MACE-MPA-0 (machine-learned potential) run on IrO2 (iridium oxide) (Cmmm), neutral oxygen monovacancy (site 2 of 2), under +1% of biaxial strain in the (110) plane, 24-atom cell, O-rich finished: defect formation energy = 3.90 eV